- manganese cluster containing 4 atoms, supported on tantalum(110), most favorable adsorption geometry found, cluster unreacted with the surface: RPBE (remark: the same calculation in r2SCAN+rVV10 missed its lab check) island binding energy per atom with respect to well-separated adatoms (> 0 if bound) 0.09 eV, dissociation energy for loss of one atom as an isolated adatom 0.13 eV, binding energy per atom relative to free atoms (positive = bound) 3.10 eV, ΔE of fission into supported clusters of size 2 and 2 0.26 eV
- H-terminated Ge(111) (one H per surface Ge atom), etch step (*Ge)GeCl3 + H2O(g) → *GeH + GeCl3(OH)(g) (H2O breaking the last Ge-Ge back bond), 1.25 nm² supercell: HSE06-D3(BJ)//r2SCAN+rVV10 (remark: r2SCAN+rVV10 missed its lab check on barriers) barrier height ΔE‡ above the adsorbed pre-reaction complex 2.47 eV, saddle-point energy relative to the separated-reactant asymptote 2.23 eV, reverse activation energy relative to the adsorbed products 1.65 eV, overall activation barrier including desorption (largest uphill energy difference from any state to a later one) 2.47 eV
- bare bixbyite Y2O3(111), etch step CH3F(g) → CH3 (on 1 O) + F (on 3 Y) (CH3F breaking its C-F bond), 1.94 nm² cell: rev-vdW-DF2//r2SCAN+rVV10 (remark: not checked against measurements) barrier height ΔE‡ above the adsorbed pre-reaction complex 1.37 eV, saddle-point energy relative to the separated-reactant asymptote 0.67 eV, energy barrier for the reverse reaction 3.49 eV
- bixbyite In₂O₃ [Ia3̄, No. 206], Nᵢ defect, charge state +3: PBEsol (partly with r2SCAN force constants) + T-matrix (remark: not checked against measurements; the defect's scattering is probably a little low; a charged defect's resonance can depend on the cell's size; rough, as an atom is too loosely held to be harmonic) ν_res, lowest resonant scattering frequency of phonons, sharp or broad, from phase shifts 2.1 THz
- metal-ferroelectric-metal stack of (001)-oriented Pca2_1 Hf₀.₅Zr₀.₅O₂ and Ta(001) electrodes at zero bias, thickness 8 cation planes, chemically ordered alloy, bcc-Ta strained in plane to the ferroelectric, atomically sharp interfaces, monodomain, polarization with respect to the cubic fluorite phase: TASK on r2SCAN+rVV10 geometries (remark: not checked against measurements) out-of-plane internal field E_int in the film (positive if parallel to the polarization) -2.0 MV/cm
- ordered Hf₀.₅Zr₀.₅O₂ [Pc, No. 7], Y_Zr-Sc_Hf complex, chemically ordered alloy, most stable configuration at every charge state: r2SCAN meta-GGA (remark: not checked against measurements) Ω_rel at q = 0 10.9 Å^3, slope of the defect formation energy versus biaxial strain in the (001) plane (tensile positive) for charge state 0 -135 meV/%, formation energy change per unit tensile strain under [100] uniaxial stress, defect charge 0 3 meV/%
- alpha-quartz SiO₂ [P3₂21, No. 154], Zr_Si-Hf_Si complex, charge -1, spin 1/2, about C1 symmetry, nucleus: O with 1 Si at 1.58 Å and 1 Hf at 1.95 Å, 3.7 Å from the atom with the most spin: r2SCAN on HSE06 geometries (remark: a lower, rearranged state exists; in a test radical the isotropic part was over 25% off the all-electron value) isotropic part of the ¹⁷O hyperfine tensor -30.2 MHz, axial component of the ¹⁷O hyperfine tensor, (A∥ − A_iso)/2 -2.88 MHz
- Si_Hf–V_O complex at the 180° (010) domain wall in orthorhombic Pca2_1 HfO₂, same sign of tetragonal distortion in both domains, no polar-layer offset, defect of charge 0 at fractional coordinates (0, 0, 0) and (0.25, -0.25, 0.25) of the paraelectric parent, 3-coordinated oxygen site, wall area 53 Å² per defect: PBEsol on r2SCAN+rVV10 geometries (remark: not checked against measurements; the defect partly reverses its neighbours; the wall slides freely from some places) binding energy of the defect to the domain wall, positive for attraction 0.796 eV
- adsorbate-free Ru (0001) facet, surface Ru atom (bonded to 9 Ru, and to O and Ru of the adsorbate; level with the adsorbate-free surface's top heavy atom) beside intact adsorbed Ru(acac)3, adsorbate coverage of 0.63 per nm²: r2SCAN ΔSCF on r2SCAN+rVV10 geometries (remark: its lab check passed, but had no case like this; partly dissociated, with a bond stretched by over 18%) Ru 3d5/2 core-level binding energy relative to E_F (calibrated against one experimental peak) 279.91 eV, XPS chemical shift of Ru 3d5/2 from the substrate component -0.09 eV, initial-state Ru 3d5/2 chemical shift referenced to the substrate signal -0.02 eV, final-state term of ΔE_B(Ru 3d5/2) relative to the substrate peak -0.07 eV
- bare (110)-oriented Mo, band of the C-H stretch of CH3 bonded to N (the lower in wavenumber of 2 such; 2 modes per cell) at the reacting site before the step NMe2* → MeN=CH2* + H* (earlier: NMe2 is adsorbed alone), 1.1 nm² supercell: DFT (PBEsol) mean bond distance of the stretching bonds 1.121 Å
- monoclinic HfO₂ [P2₁/c, No. 14], Cuᵢ-Si_Hf complex, C1 geometry, q = 0: r2SCAN meta-GGA mean separation of the defect's silicon atom from 3 neighbouring oxygen atoms 1.650 Å, total spin moment m_spin 1 Bohr magnetons
- gaseous TiCl3(hmds)⁻, doublet, anion of: (bis(trimethylsilyl)amido)trichlorotitanium: ωB97X-D3(BJ) center–ligand internuclear distance R(Ti–Cl) 2.313 Å, Ti-N internuclear distance 1.945 Å, minimum Cl-Ti-Cl angle 103 °, largest Cl–Ti–Cl bond angle 120 °, smallest angle between Ti–Cl and Ti–N bonds at the same Ti atom 104 °, widest Cl–Ti–N angle 118 °